Simulation summary

| Compound | Theory | d(C_ads–Cu_surf), shortest [Å] | Length of the O–H bond in the adsorbed state [Å] | Length of the O–C bond in the adsorbed state [Å] | d(C–C) in the adsorbate [Å] | Length of the C–F bond in the adsorbed state [Å] |
|---|---|---|---|---|---|---|
| CFCOH adsorbed on Cu(111) | rev-vdW-DF2 | 2.02 | 0.98 | 1.36 | 1.40 | 1.40 |